Simulation summary

bare (0001)-oriented cobalt surface, surface Co atom (bonded to 9 Co, and to O of the adsorbate; 0.1 Å above the adsorbate-free surface's top heavy atom; one of 3 alike) beside reacted MoO2Cl2 (split into ClMoO2 (on Co) and Cl (on Co)), areal coverage of 1.19 per square nanometer | r2SCAN on r2SCAN+rVV10 geometries (remark: other products may be lower) | Bader atomic charge q(Co) in the electronic ground state: 0.17 e | Bader charge of Co with the core hole (hole charge included): 0.04 e | Co local magnetic moment (spin part, ground state): 1.93 μ_B | μ_spin(Co) with the core hole: 0.56 μ_B
bare CoSi2(111), ending in a Si-Co-Si trilayer, surface Co atom (bonded to 7 Si, and to Ge of the adsorbate; 0.5 Å below the adsorbate-free surface's top heavy atom) beside reacted GeH4 (split into GeH2 (on Co and Si) and 2 × H (on Si)), coverage 0.91 per nm² | r2SCAN on r2SCAN+rVV10 geometries (remark: other products may be lower) | Bader atomic charge q(Co) in the electronic ground state: -1.06 e | Bader charge of Co with the core hole (hole charge included): -0.78 e